Crystal & System & Functional & Remark & Transition level above valence band of monoclinic HfO2 (-1/-2) [eV] & Transition level below conduction band of monoclinic HfO2 (-1/-2) [eV] & Transition level above valence band of amorphous SiO2 (-1/-2) [eV] & Transition level below conduction band of amorphous SiO2 (-1/-2) [eV] \\
\hline
O vacancy in the near-interface region of crystalline monoclinic HfO$_2$(001) on amorphous SiO$_2$ & at a depth of 0.6 Å in amorphous SiO$_2$ from interface 1, with 1 Hf and 1 Si nearest neighbors & HSE & one site in one model; one charge is only metastable; this method missed its lab check & 5.95 & -0.26 & 6.49 & 0.98 \\